Simulation summary

When the K₅H₃F₂ (100) surface (No. 12) (11.1 Å film) is calculated with r2SCAN meta-GGA, the height difference between the highest and lowest nuclei in the film is 10.63 Å and the closest atom–atom distance is 2.488 Å.